Task: estimate the transition-state theory on r2SCAN+rVV10 result for tetrakis(dimethylamido)hafnium adsorbed on a full inhibitor layer of butylphosphonic acid (bound by BuPO3H2 + OH* → PC4H10O3* + H2O; 3.3 per nm²), less one molecule per cell, on a-HfO<sub>2</sub> (6.7 OH/nm²) (cell footprint 1.19 nm², gas pressure set to 10 Pa) (remark: not checked against measurements; one patch of a glass that a learned potential made; with estimated vibrations).
Answer: log10 of the equilibrium fractional coverage by the intact molecule, ignoring reactions (250 °C) -5.2

Q: What does transition-state theory on optB88-vdW//r2SCAN+rVV10 give for MoCl5 adsorbed on a full inhibitor layer of 3-hexyne (bound by hexyne + H* → C6H11*; 2.7 per nm²) on amorphous MoO3 with 4.1 OH per nm² (a model of molybdenum's native oxide) (1.46 nm² cell, gas at 10 Pa) (remark: not checked against measurements; one patch of a glass that a learned potential made; with estimated vibrations)?
A: The log10 of the equilibrium fractional coverage by the intact molecule, ignoring reactions (400 °C) is -7.8.

Task: estimate the transition-state theory on HSE06-D3(BJ)//r2SCAN+rVV10 result for (cyclopentadienyl)tris(dimethylamido)hafnium adsorbed on a full inhibitor layer of trimethoxy(phenyl)silane (bound by SiPh(OMe)3 + H* → SiC8H11O2* + CH4O; 2.1 per nm²) on amorphous SiO2 with 4.1 OH per nm² (1.45 nm² cell, gas at 10 Pa) (remark: not checked against measurements; one patch of a glass that a learned potential made; the slab has a lower form; with estimated vibrations).
Answer: log10 of the equilibrium fractional coverage by the intact molecule, ignoring reactions (250 °C) -8.4

Task: estimate the transition-state theory on optB88-vdW//r2SCAN+rVV10 result for tetrakis(dimethylamido)hafnium adsorbed on a full inhibitor layer of acetic acid (bound by AcOH → C2H3O2* + ½ H2; 7.4 per nm²) on bare W(110) (1.48 nm² cell, gas at 10 Pa) (remark: not checked against measurements; with estimated vibrations).
Answer: log10 of the equilibrium fractional coverage by the intact molecule, ignoring reactions (250 °C) -8.7

Q: What does transition-state theory on rev-vdW-DF2//r2SCAN+rVV10 give for bis(ethylcyclopentadienyl)ruthenium adsorbed on a full inhibitor layer of butanethiol (bound by BuSH → C4H9S* + ½ H2; 5.7 per nm²), less one molecule per cell, on pristine Ru(0001) (cell footprint 1.57 nm², gas pressure set to 10 Pa) (remark: not checked against measurements; with estimated vibrations)?
A: The log10 of the equilibrium fractional coverage by the intact molecule, ignoring reactions (250 °C) is -9.3.

Task: estimate the transition-state theory on r2SCAN+rVV10 result for bis(ethylcyclopentadienyl)ruthenium adsorbed on a full inhibitor layer of (dimethylamino)trimethylsilane (bound by SiMe3(NMe2) → SiC5H14N* + ½ H2; 2.0 per nm²) on pristine Co(0001) (cell footprint 1.47 nm², gas pressure set to 10 Pa) (remark: not checked against measurements; with estimated vibrations).
Answer: log10 of the equilibrium fractional coverage by the intact molecule, ignoring reactions (250 °C) -6.6

Task: estimate the transition-state theory on r2SCAN+rVV10 result for butanethiol adsorbed on TiN(100) (clean surface) (cell footprint 1.16 nm², gas pressure set to 10 Pa) (remark: not checked against measurements).
Answer: log10 of the equilibrium fractional coverage by the intact molecule, ignoring reactions (250 °C) -3.9

Task: estimate the transition-state theory on r2SCAN+rVV10 result for H2 adsorbed on bare NiSi(010) surface, indexed in Pnma with b as the shortest axis (cell footprint 1.13 nm², gas pressure set to 10 Pa) (remark: not checked against measurements; the slab has a lower form).
Answer: log10 of the equilibrium fractional coverage by the intact molecule, ignoring reactions (250 °C) -7.4

Q: What does transition-state theory on optB88-vdW//r2SCAN+rVV10 give for WOCl4 adsorbed on amorphous Si<sub>3</sub>N<sub>4</sub> with surface densities of 4.3 NH<sub>2</sub> and 4.3 NH per nm² (cell footprint 1.16 nm², gas pressure set to 10 Pa) (remark: not checked against measurements; includes a surface proton's move; one patch of a glass that a learned potential made; the slab has a lower form)?
A: The log10 of the equilibrium fractional coverage by the intact molecule, ignoring reactions (250 °C) is 0.0.

Task: estimate the transition-state theory on optB88-vdW//r2SCAN+rVV10 result for bis(cyclopentadienyl)dihydridomolybdenum adsorbed on a full inhibitor layer of bis(dimethylamino)dimethylsilane (bound by SiMe2(NMe2)2 → SiC6H17N2* + ½ H2; 2.0 per nm²) on bare Mo(110) (1.54 nm² cell, gas at 10 Pa) (remark: not checked against measurements; with estimated vibrations).
Answer: log10 of the equilibrium fractional coverage by the intact molecule, ignoring reactions (250 °C) -5.8

Q: What does transition-state theory on ωB97M-V//r2SCAN+rVV10 give for dicarbonyl(methylcyclopentadienyl)(nitrosyl)molybdenum adsorbed on a full inhibitor layer of bis(dimethylamino)dimethylsilane (bound by SiMe2(NMe2)2 + H* → SiC4H12N* + C2H7N; 1.8 per nm²), less one molecule per cell, on a-Al<sub>2</sub>O<sub>3</sub> (7.2 OH/nm²) (cell footprint 1.11 nm², gas pressure set to 10 Pa) (remark: not checked against measurements; one patch of a glass that a learned potential made; the slab has a lower form; with estimated vibrations)?
A: The log10 of the equilibrium fractional coverage by the intact molecule, ignoring reactions (250 °C) is -3.4.

Q: What does transition-state theory on r2SCAN+rVV10 give for tetrakis(dimethylamido)titanium adsorbed on a full inhibitor layer of aniline (bound by aniline + OH* → C6H6N* + H2O; 2.7 per nm²) on a-TiO<sub>2</sub> (4.1 OH/nm²) (cell footprint 1.46 nm², gas pressure set to 10 Pa) (remark: not checked against measurements; it binds more strongly between the inhibitors; one patch of a glass that a learned potential made; rates may be too high at low temperature; with estimated vibrations)?
A: The log10 of the equilibrium fractional coverage by the intact molecule, ignoring reactions (250 °C) is -4.8.

Task: estimate the transition-state theory on r2SCAN+rVV10 result for H2 adsorbed on a full inhibitor layer of pyrrole (bound by pyrrole → C4H4N* + ½ H2; 4.0 per nm²) on pristine Cu(111) (cell footprint 1.48 nm², gas pressure set to 10 Pa) (remark: this method missed its lab check on layers' densities and losses).
Answer: log10 of the equilibrium fractional coverage by the intact molecule, ignoring reactions (250 °C) -7.1

Task: estimate the transition-state theory on r2SCAN+rVV10 result for butylphosphonic acid adsorbed on (3 NH<sub>2</sub> + 1 NH<sub>3</sub>) per 4 top Al atoms on AlN(0001) (cell footprint 1.00 nm², gas pressure set to 10 Pa) (remark: not checked against measurements; the polar slab has an unscreened field).
Answer: log10 of the equilibrium fractional coverage by the intact molecule, ignoring reactions (250 °C) -6.0

Task: estimate the transition-state theory on optB88-vdW//r2SCAN+rVV10 result for butanethiol adsorbed on Co native oxide surface model: wurtzite CoO(0001), 5.7 OH/nm², all bridging (cell footprint 1.40 nm², gas pressure set to 10 Pa) (remark: not checked against measurements; includes a rearrangement of the surface; this method nearly closes the oxide's gap).
Answer: log10 of the equilibrium fractional coverage by the intact molecule, ignoring reactions (250 °C) -1.8

Q: What does transition-state theory on rev-vdW-DF2//r2SCAN+rVV10 give for MoCl5 adsorbed on a full inhibitor layer of (dimethylamino)trimethylsilane (bound by SiMe3(NMe2) + H* → SiC3H9* + C2H7N; 2.8 per nm²), less one molecule per cell, on Cu<sub>2</sub>O(100) surface bearing 5.6 bridging OH groups per nm², representing the native oxide of copper (cell footprint 1.43 nm², gas pressure set to 10 Pa) (remark: not checked against measurements; with estimated vibrations)?
A: The log10 of the equilibrium fractional coverage by the intact molecule, ignoring reactions (400 °C) is -1.3.

Task: estimate the transition-state theory on rev-vdW-DF2//r2SCAN+rVV10 result for tetrakis(dimethylamido)hafnium adsorbed on a full inhibitor layer of ethanol (bound by EtOH → C2H5O* + ½ H2; 4.2 per nm²), less one molecule per cell, on pristine Pt(111) (cell footprint 1.67 nm², gas pressure set to 10 Pa) (remark: not checked against measurements; with estimated vibrations).
Answer: log10 of the equilibrium fractional coverage by the intact molecule, ignoring reactions (250 °C) -7.7

Q: What does transition-state theory on HSE06-D3(BJ)//r2SCAN+rVV10 give for (dimethylamino)trimethylsilane adsorbed on amorphous InGaZnO4 with 6.9 OH per nm² (1.16 nm² cell, gas at 10 Pa) (remark: not checked against measurements; one patch of a glass that a learned potential made; the slab has a lower form)?
A: The log10 of the equilibrium fractional coverage by the intact molecule, ignoring reactions (250 °C) is -5.5.

Q: What does transition-state theory on rev-vdW-DF2//r2SCAN+rVV10 give for H2O adsorbed on a full inhibitor layer of acetic acid (bound by AcOH + OH* → C2H3O2* + H2O; 3.4 per nm²) on a-WO<sub>3</sub> with 4.1 OH/nm² (W native oxide model) (cell footprint 1.46 nm², gas pressure set to 10 Pa) (remark: r2SCAN+rVV10 missed its lab check on layers' densities and losses; one patch of a glass that a learned potential made)?
A: The log10 of the equilibrium fractional coverage by the intact molecule, ignoring reactions (250 °C) is -5.2.

Task: estimate the transition-state theory on r2SCAN+rVV10 result for HfCl4 adsorbed on a full inhibitor layer of aniline (bound by aniline + OH* → C6H6N* + H2O; 3.8 per nm²) on disordered RuO2 layer on Ru(0001), with 3.8 OH per nm² (a model of ruthenium's native oxide) (1.57 nm² cell, gas at 10 Pa) (remark: not checked against measurements; one patch of a glass that a learned potential made; with estimated vibrations).
Answer: log10 of the equilibrium fractional coverage by the intact molecule, ignoring reactions (250 °C) -10.4